## AgGaTe2 (P-4m2)
optB86b-vdW results
bulk modulus: 45 GPa
experiment: AgGaTe2 (chalcopyrite, I-42d): bulk modulus = 35.7 GPa

## Ti₈Ru₃Pd (P4/mmm)
r2SCAN meta-GGA results
bulk modulus: 167 GPa

## Lu₃O₄I (P4/mmm)
r2SCAN meta-GGA results
bulk modulus: 69 GPa

## Ne (Fm-3m)
r2SCAN+D3(BJ) results
bulk modulus: 4 GPa
experiment: Ne (solid, Fm-3m): bulk modulus = 1.11 GPa (4 K)

## Fe₄CuAl₅ (P4/mmm)
MACE-MPA-0 (machine-learned potential) results
bulk modulus: 141 GPa

## nitrogen (N) (P2₁), at a pressure of 4 GPa
optB88-vdW results
bulk modulus: 28 GPa
experiment: N (solid) at ambient pressure: bulk modulus = 1.2 GPa (solid, below room temperature)

## LaBiCu₂O₄ (P3̄m1)
SevenNet-l3i5 (machine-learned potential) results
bulk modulus: 107 GPa

## SrSbO3 (C2/m)
r2SCAN meta-GGA results
bulk modulus: 142 GPa

## CsSbSeTe (R3m)
PET-OMAD-S (machine-learned potential) results
bulk modulus: 31 GPa

## ordered AuAlSe₀.₅S₁.₅ (C2)
PET-MAD-S 1.6 (machine-learned potential) results
bulk modulus: 43 GPa

## ordered Pt₅Al₀.₅Ga₀.₅As (I4/mmm)
HSE06 hybrid DFT results
bulk modulus: 226 GPa

## BeZnSi₂P₄ (Aem2)
PET-MAD-S 1.6 (machine-learned potential) results
bulk modulus: 86 GPa